DFT results

## La2Rh4Ge3Bi [P-4m2, no. 115]
r2SCAN results
volume-specific absorption cross-section σ_abs/V of a small sphere in H₂O (400–700 nm): 19 μm²/μm³
volume-specific absorption cross-section σ_abs/V of a small sphere in H₂O (700–1350 nm): 5.6 μm²/μm³

## LaY2Sn [P4/mmm]
r2SCAN results
volume-specific absorption cross-section σ_abs/V of a small sphere in H₂O (400–700 nm): 21 μm²/μm³
volume-specific absorption cross-section σ_abs/V of a small sphere in H₂O (700–1350 nm): 6.3 μm²/μm³

## VRh6Ge [P4/mmm]
r2SCAN results
volume-specific absorption cross-section σ_abs/V of a small sphere in H₂O (400–700 nm): 7.0 μm²/μm³
volume-specific absorption cross-section σ_abs/V of a small sphere in H₂O (700–1350 nm): 1.9 μm²/μm³

## YPd2Zn2 [I4/mmm]
r2SCAN results
volume-specific absorption cross-section σ_abs/V of a small sphere in H₂O (400–700 nm): 27 μm²/μm³
volume-specific absorption cross-section σ_abs/V of a small sphere in H₂O (700–1350 nm): 3.3 μm²/μm³

## La2Ga3Al5 [P-4m2]
r2SCAN results
volume-specific absorption cross-section σ_abs/V of a small sphere in H₂O (400–700 nm): 11 μm²/μm³
volume-specific absorption cross-section σ_abs/V of a small sphere in H₂O (700–1350 nm): 4.0 μm²/μm³

## Ca3Pt4As4 [Pmmm, no. 47]
r2SCAN results
volume-specific absorption cross-section σ_abs/V of a small sphere in H₂O (400–700 nm): 18 μm²/μm³
volume-specific absorption cross-section σ_abs/V of a small sphere in H₂O (700–1350 nm): 7.2 μm²/μm³

## CaAl [Cmcm]
r2SCAN results
volume-specific absorption cross-section σ_abs/V of a small sphere in H₂O (400–700 nm): 22 μm²/μm³
volume-specific absorption cross-section σ_abs/V of a small sphere in H₂O (700–1350 nm): 4.9 μm²/μm³

## ScNiRh [Imma, no. 74]
r2SCAN results
volume-specific absorption cross-section σ_abs/V of a small sphere in H₂O (400–700 nm): 13 μm²/μm³
volume-specific absorption cross-section σ_abs/V of a small sphere in H₂O (700–1350 nm): 3.8 μm²/μm³

## Pd7InBi2As2 [C2/m, no. 12]
r2SCAN results
volume-specific absorption cross-section σ_abs/V of a small sphere in H₂O (400–700 nm): 16 μm²/μm³
volume-specific absorption cross-section σ_abs/V of a small sphere in H₂O (700–1350 nm): 3.2 μm²/μm³

## La2MgAl [P4/mmm, no. 123]
r2SCAN results
volume-specific absorption cross-section σ_abs/V of a small sphere in H₂O (400–700 nm): 16 μm²/μm³
volume-specific absorption cross-section σ_abs/V of a small sphere in H₂O (700–1350 nm): 4.3 μm²/μm³

## Y2Zn15Ga2 [R-3m]
r2SCAN results
volume-specific absorption cross-section σ_abs/V of a small sphere in H₂O (400–700 nm): 7.7 μm²/μm³
volume-specific absorption cross-section σ_abs/V of a small sphere in H₂O (700–1350 nm): 3.6 μm²/μm³

## Zr6MoIn [R-3]
r2SCAN results
volume-specific absorption cross-section σ_abs/V of a small sphere in H₂O (400–700 nm): 13 μm²/μm³
volume-specific absorption cross-section σ_abs/V of a small sphere in H₂O (700–1350 nm): 4.2 μm²/μm³

## Ca2Pt8Si [Amm2, no. 38]
r2SCAN results
volume-specific absorption cross-section σ_abs/V of a small sphere in H₂O (400–700 nm): 16 μm²/μm³
volume-specific absorption cross-section σ_abs/V of a small sphere in H₂O (700–1350 nm): 4.3 μm²/μm³

## Zr6InBi2 [P-62m]
r2SCAN results
volume-specific absorption cross-section σ_abs/V of a small sphere in H₂O (400–700 nm): 15 μm²/μm³
volume-specific absorption cross-section σ_abs/V of a small sphere in H₂O (700–1350 nm): 4.0 μm²/μm³

## Mg2Pd3In2 [R-3m, no. 166]
r2SCAN results
volume-specific absorption cross-section σ_abs/V of a small sphere in H₂O (400–700 nm): 33 μm²/μm³
volume-specific absorption cross-section σ_abs/V of a small sphere in H₂O (700–1350 nm): 2.9 μm²/μm³

## ScSe [P63/mmc, no. 194]
r2SCAN results
volume-specific absorption cross-section σ_abs/V of a small sphere in H₂O (400–700 nm): 20 μm²/μm³
volume-specific absorption cross-section σ_abs/V of a small sphere in H₂O (700–1350 nm): 9.5 μm²/μm³

## BaPd5Ge2 [Immm]
r2SCAN results
volume-specific absorption cross-section σ_abs/V of a small sphere in H₂O (400–700 nm): 20 μm²/μm³
volume-specific absorption cross-section σ_abs/V of a small sphere in H₂O (700–1350 nm): 6.2 μm²/μm³

## YRu2SiP [I4mm, no. 107]
r2SCAN results
volume-specific absorption cross-section σ_abs/V of a small sphere in H₂O (400–700 nm): 17 μm²/μm³
volume-specific absorption cross-section σ_abs/V of a small sphere in H₂O (700–1350 nm): 7.3 μm²/μm³

## Nb3Mo3Al2 [R32, no. 155]
r2SCAN results
volume-specific absorption cross-section σ_abs/V of a small sphere in H₂O (400–700 nm): 9.8 μm²/μm³
volume-specific absorption cross-section σ_abs/V of a small sphere in H₂O (700–1350 nm): 4.1 μm²/μm³

## MgSc4Se5 [I4/m, no. 87]
r2SCAN results
volume-specific absorption cross-section σ_abs/V of a small sphere in H₂O (400–700 nm): 26 μm²/μm³
volume-specific absorption cross-section σ_abs/V of a small sphere in H₂O (700–1350 nm): 17 μm²/μm³

## Cs2HgGaI3 [Immm, no. 71]
r²SCAN+rVV10 results
volume-specific absorption cross-section σ_abs/V of a small sphere in H₂O (400–700 nm): 8.8 μm²/μm³
volume-specific absorption cross-section σ_abs/V of a small sphere in H₂O (700–1350 nm): 10 μm²/μm³

## La2Cu4Zn3Al [P-4m2, no. 115]
r2SCAN results
volume-specific absorption cross-section σ_abs/V of a small sphere in H₂O (400–700 nm): 26 μm²/μm³
volume-specific absorption cross-section σ_abs/V of a small sphere in H₂O (700–1350 nm): 3.7 μm²/μm³

## Ti4V2Mo [R-3m, no. 166]
r2SCAN results
volume-specific absorption cross-section σ_abs/V of a small sphere in H₂O (400–700 nm): 14 μm²/μm³
volume-specific absorption cross-section σ_abs/V of a small sphere in H₂O (700–1350 nm): 4.0 μm²/μm³

## Mo3Ir5 [Amm2, no. 38]
r2SCAN results
volume-specific absorption cross-section σ_abs/V of a small sphere in H₂O (400–700 nm): 6.5 μm²/μm³
volume-specific absorption cross-section σ_abs/V of a small sphere in H₂O (700–1350 nm): 3.0 μm²/μm³

## AmScSb [P4/nmm, no. 129]
r²SCAN+rVV10 results
volume-specific absorption cross-section σ_abs/V of a small sphere in H₂O (400–700 nm): 11 μm²/μm³
volume-specific absorption cross-section σ_abs/V of a small sphere in H₂O (700–1350 nm): 7.4 μm²/μm³

## Zr6Ir5Cu [Immm, no. 71]
r2SCAN results
volume-specific absorption cross-section σ_abs/V of a small sphere in H₂O (400–700 nm): 17 μm²/μm³
volume-specific absorption cross-section σ_abs/V of a small sphere in H₂O (700–1350 nm): 4.9 μm²/μm³

## ordered Mg0.5Zn0.5Au [P4/mmm, no. 123]
r2SCAN results
volume-specific absorption cross-section σ_abs/V of a small sphere in H₂O (400–700 nm): 9.1 μm²/μm³
volume-specific absorption cross-section σ_abs/V of a small sphere in H₂O (700–1350 nm): 2.3 μm²/μm³

## Nb4B3C2 [Cmcm]
r2SCAN results
volume-specific absorption cross-section σ_abs/V of a small sphere in H₂O (400–700 nm): 12 μm²/μm³
volume-specific absorption cross-section σ_abs/V of a small sphere in H₂O (700–1350 nm): 4.0 μm²/μm³

## HfAu2 [I4/mmm]
r2SCAN results
volume-specific absorption cross-section σ_abs/V of a small sphere in H₂O (400–700 nm): 11 μm²/μm³
volume-specific absorption cross-section σ_abs/V of a small sphere in H₂O (700–1350 nm): 5.8 μm²/μm³

## Nb3Ir4Ga [P4/mmm, no. 123]
r2SCAN results
volume-specific absorption cross-section σ_abs/V of a small sphere in H₂O (400–700 nm): 8.9 μm²/μm³
volume-specific absorption cross-section σ_abs/V of a small sphere in H₂O (700–1350 nm): 6.5 μm²/μm³

## Zr2Rh3Zn2 [C2/m, no. 12]
r2SCAN results
volume-specific absorption cross-section σ_abs/V of a small sphere in H₂O (400–700 nm): 13 μm²/μm³
volume-specific absorption cross-section σ_abs/V of a small sphere in H₂O (700–1350 nm): 5.0 μm²/μm³

## Bi2SbSe4 [C2/m, no. 12]
r²SCAN+rVV10 results
volume-specific absorption cross-section σ_abs/V of a small sphere in H₂O (400–700 nm): 9.6 μm²/μm³
volume-specific absorption cross-section σ_abs/V of a small sphere in H₂O (700–1350 nm): 3.3 μm²/μm³